Computed values

1. pair of neutral O and V atoms in vacuum, pair energy minus the sum of the isolated-atom energies, lowest state found: scalar-relativistic MP2 (remark: not checked against measurements) interaction energy (0.9 Å apart) 33.09 eV, interaction energy (1 Å apart) 16.46 eV, interaction energy (1.1 Å apart) 6.263 eV, interaction energy (1.2 Å apart) -0.164 eV, interaction energy (1.3 Å apart) -3.994 eV, interaction energy (1.4 Å apart) -5.985 eV
2. pair of neutral Si and Ni atoms in vacuum, pair energy minus the sum of the isolated-atom energies, lowest state found: scalar-relativistic Hartree-Fock (remark: not checked against measurements) interaction energy (0.2 Å apart) 7486.7 eV, interaction energy (0.25 Å apart) 4750.8 eV, interaction energy (0.3 Å apart) 3098.6 eV, interaction energy (0.35 Å apart) 2101.0 eV, interaction energy (0.4 Å apart) 1466.9 eV, interaction energy (0.45 Å apart) 1051.5 eV
3. pair of neutral Mg and Ca atoms in vacuum, pair energy minus the sum of the isolated-atom energies, lowest state found: scalar-relativistic PBE0 (remark: not checked against measurements) interaction energy (0.4 Å apart) 1119.5 eV, interaction energy (0.45 Å apart) 810.6 eV, interaction energy (0.5 Å apart) 596.1 eV, interaction energy (0.6 Å apart) 344.1 eV, interaction energy (0.7 Å apart) 216.4 eV, interaction energy (0.8 Å apart) 146.4 eV
4. an isolated pair of neutral B and In atoms, lowest electronic state found, relative to the separate atoms: scalar-relativistic ωB97M-V (remark: not checked against measurements) interaction energy (1.5 Å apart) 4.780 eV, interaction energy (1.6 Å apart) 2.505 eV, interaction energy (1.8 Å apart) -0.063 eV, interaction energy (2 Å apart) -1.087 eV